Calculated properties

gas-phase ion-pair formation e⁻ + Ir(iPr-amd)(C2H4) → Ir(iPr-amd)⁻ (rearranged) + C2H4⁺ + e⁻, iPr-amd: N,N'-diisopropylacetamidinato
functional: r²SCAN-D4//ωB97X-D3(BJ)
remark: not checked against measurements; includes a large, rough spin-orbit shift; a ground state's spin is unsure
thermodynamic energy threshold E_thr at 0 K: 12.05 eV

gas-phase dissociative ionization e⁻ + SiI(OMe)3 → SiI(OMe)2 + OCH3⁺ (rearranged) + 2 e⁻
functional: CCSD(T)//ωB97X-D3(BJ)
remark: not checked against measurements
thermodynamic energy threshold E_thr at 0 K: 12.34 eV

tert-butyl-cation-forming dissociative ionization of gas-phase Sc(tBu)Cl2, e⁻ + Sc(tBu)Cl2 → ScCl2 + [C(CH3)3]⁺ + 2 e⁻
functional: PBE0-D3(BJ)//ωB97X-D3(BJ)
remark: not checked against measurements
thermodynamic energy threshold E_thr at 0 K: 9.36 eV

gas-phase dissociative electron attachment e⁻ + V(O)Et3 → VEt3 + O⁻
functional: r²SCAN-D4//ωB97X-D3(BJ)
remark: not checked against measurements
thermodynamic energy threshold E_thr at 0 K: 5.46 eV